DFT results

When an In atom (bonded to 4 O and 1 H; to 5 O without the defect; 2.21 Å from the defect) at an O vacancy holding one H (charge -1; as H on metal; the missing O was bonded to 2 In and 1 Ga; nearest metals Ga at 1.6 Å, In at 2.3 Å, Ga at 3.3 Å, In at 3.6 Å and In at 3.7 Å) in a-InGaZnO4 at a low density of 4.75 g/cm³ is calculated with LAK on r2SCAN geometries (remark: such values missed their lab check, which had only other elements; a learned potential made the glass; metals trap two of the electrons, and in HSE06 such forms are almost never as stable as charge +1), the C_Q(¹¹⁵In) is -248 MHz.